DFT results

compound	symmetry	theory	remark	result
Sc2CoIr	P4/mmm	r2SCAN	-	λ at the reflectance dip 530 nm; dip reflectivity R_dip 41 %
K2NaMnO4	Fddd	r2SCAN+U	-	mean Bader basin volume V_Bader of K 19.4 Å^3; mean Bader basin volume V_Bader of Na 8.3 Å^3; mean Bader basin volume V_Bader of Mn 7.7 Å^3; mean Bader basin volume V_Bader of O 17.4 Å^3
CoF2	Pnma	r2SCAN+U	-	C44 31.5 GPa; C55 15.1 GPa; C66 36.6 GPa
BaZnCrF7	P21/c	r2SCAN+U	-	formation enthalpy -3.3 eV per atom
NiRu2Ir3	C2/m	r2SCAN	-	bare plasma frequency ω_pl 6.03 eV; root-mean-square Fermi velocity 4.62 ×10⁵ m/s; ρλ 6.85 ×10⁻¹⁶ Ω m²; minimum plasma energy ħω_p 5.59 eV; highest plasma frequency ω_p in any direction 6.63 eV; resistivity × MFP along the best axis 5.70 ×10⁻¹⁶ Ω m²
YAm4O9	Imm2	r2SCAN	-	magnetic moment per atom 1.5 μ_B/atom
K2PbSeS	P21/m	r2SCAN+rVV10	-	Pb–S nearest-neighbor distance 2.55 Å; Pb–Se nearest-neighbor distance 2.88 Å; K–S nearest-neighbor distance 3.06 Å
Bi2CuFeO6	R3	r2SCAN+U	-	incompressibility 121 GPa
Mg4Rh7P6	Im-3m	r2SCAN	metallic, and in good metals electrons carry most of the heat	electronic contribution to the thermal conductivity at room temperature (Wiedemann–Franz law) 12 W/m-K; bulk modulus divided by modulus of rigidity 2.02; speed of longitudinal sound waves 6.34 km s⁻¹; transverse elastic wave velocity v_t 3.46 km s⁻¹; Debye sound velocity v_D 3.86 km s⁻¹; Debye temperature (Θ_D) 474 K; minimum lattice thermal conductivity 1.3 W/m-K
Ca6MgPd2	Immm	r2SCAN	-	bare plasma frequency ω_pl 2.70 eV; root-mean-square Fermi velocity 3.62 ×10⁵ m/s; ρλ 26.4 ×10⁻¹⁶ Ω m²; minimum plasma energy ħω_p 2.43 eV; highest plasma frequency ω_p in any direction 2.85 eV; resistivity × MFP along the best axis 24.4 ×10⁻¹⁶ Ω m²
Pt2NiGa	P4/mmm	r2SCAN	-	C11 328 GPa; C12 174 GPa; C13 178 GPa; C33 294 GPa; C44 101 GPa; C66 135 GPa
TlBaTaS4	P21/m	r2SCAN+rVV10	-	Ta-site V_zz -9.52 ×10²¹ V/m²; EFG asymmetry parameter η at the Ta site 0.47; Ta NQCC (absolute value) 730 MHz; highest-frequency Ta NQR line 153 MHz